DFT results

| Crystal | System | Method | Remark | Result |
|---|---|---|---|---|
| a free-standing (110) film of 8 cation layers cut from monoclinic (P21/c) HfO2 | 1×2 cell, bare | r2SCAN+rVV10 | not checked against measurements | separation of cation layers 1 and 2 (layer 1 outermost, mean of the two faces) 1.256 Å; separation of cation layers 2 and 3 (layer 1 outermost, mean of the two faces) 2.256 Å; separation of cation layers 3 and 4 (layer 1 outermost, mean of the two faces) 1.426 Å; separation of cation layers 4 and 5 (layer 1 outermost, mean of the two faces) 2.163 Å |
| M-phase (P21/c) ZrO₂ (100) film with 6 layers of metal ions and vacuum on both sides | NH groups replacing surface oxygen one for one, 2 per 28 Å² on each face | r2SCAN+rVV10 | not checked against measurements | separation of cation layers 1 and 2 (layer 1 outermost, mean of the two faces) 2.133 Å; separation of cation layers 2 and 3 (layer 1 outermost, mean of the two faces) 2.792 Å; separation of cation layers 3 and 4 (layer 1 outermost, mean of the two faces) 2.256 Å |
| a free-standing (010) film of 8 cation layers cut from polar orthorhombic (Pca21) Hf0.5Zr0.5O2 | polar axis c, Hf and Zr in alternate planes, with 2 H2O taken up on each face per 27 Å² cell | r2SCAN+rVV10 | not checked against measurements | separation of cation layers 1 and 2 (layer 1 outermost, mean of the two faces) 2.313 Å; separation of cation layers 2 and 3 (layer 1 outermost, mean of the two faces) 2.696 Å; separation of cation layers 3 and 4 (layer 1 outermost, mean of the two faces) 2.341 Å; separation of cation layers 4 and 5 (layer 1 outermost, mean of the two faces) 2.696 Å |